Calculations on Ar at the Σ7 (21-30)[0001] symmetric tilt grain boundary in hcp Ru (one solute atom per 0.61 nm²) with DFT-r2SCAN (remark: not checked against measurements; the host has moments that may be an artifact) yield a free-surface segregation energy from a substitutional site in bulk Ru (negative if bound) (solute left where the cleavage finds it) of -8.03 eV.